Computed values

## Ca2B6O11(010) slab (P21/c), outermost layer O, subsurface Ca, O and BO, from the bulk band edges
DFT-HSE06 results
electron affinity: 0.1 eV

## 4H-SiC (P63mc), Ge on Si's site next to interstitial H
DFT-r2SCAN results
transition level ε(+/-) measured from the VBM: 1.37 eV

## Zr2N2S (P63/mmc), (10-10) surface, ending in half a plane of S over ZrN
DFT-r2SCAN results
outward relaxation of surface S atoms relative to the slab center: 0.06 Å

## Ca2NF (Fd-3m), electron trapped by its own lattice distortion
DFT-r2SCAN results
remark: no self-trapped carrier was found
trapping energy E_trap: 0.00 eV

## TiSe (Pnma), (100) surface, ending in Se over 2 Ti
DFT-r2SCAN results
outward relaxation of surface Se atoms relative to the slab center: -0.12 Å

## NaAs (P212121), neutral Na monovacancy, site 4a at 0.15 0.34 0.79, Na-rich
DFT-r2SCAN results
E_f: 1.6 eV

## Na2PdP2O7 (C2/c), N on O's site, site 4e at 0 0.53 0.25
r2SCAN with HSE06 band edges results
remark: further charges may be stable
no-phonon line energy for electron trapping by the defect in charge state 0: 1.86 eV
relaxation energy E_rel (electron capture, initial charge 0): 0.77 eV
average phonon energy ⟨ħω⟩ for electron trapping at a defect of charge 0: 86 meV
lower-bound estimate of the Huang–Rhys parameter S for electron trapping in charge state 0: 9.0
classical barrier height E_b for radiationless electron capture at defect charge 0: 0.38 eV
PL band maximum ħω_max for radiative capture of a CBM electron in charge state 0: 1.09 eV

## Rh5RuY6(021) slab (Cmmm), outermost layer a half layer of Rh, subsurface Y, Rh, Y and Ru and, on the other side, outermost layer a half layer of Rh, subsurface Y, Rh, Y, Rh, Y, Rh, Y and Ru
DFT-r2SCAN results
mean specific surface energy: 1.60 J m-2
mean direction-averaged surface stress (tensile positive): 1.6 N/m

## Pb2BO3Br (P321), O antisite on the Br site
r2SCAN with HSE06 band edges results
transition level ε(+/0) measured from the VBM: 0.94 eV
transition level ε(+/0) measured down from the CBM: 3.34 eV
transition level ε(0/-) measured from the VBM: 1.31 eV
transition level ε(0/-) measured down from the CBM: 2.98 eV

## double perovskite NbCoSr2O6(111) slab (Fm-3m), outermost layer a half layer of Co, subsurface SrO3
r2SCAN+U results
γ_surf: 1.8 J m-2

## ScAsS(102) slab (Pnma), outermost layer As, subsurface S
DFT-r2SCAN results
theoretical surface band gap: 0.00 eV

## Ti3Ba4O10 (Fmm2), Ba interstitial
r2SCAN with HSE06 band edges results
remark: further charges may be stable
number of unpaired electrons per defect of charge +2: 0.00
number of unpaired electrons per defect of charge +1: 1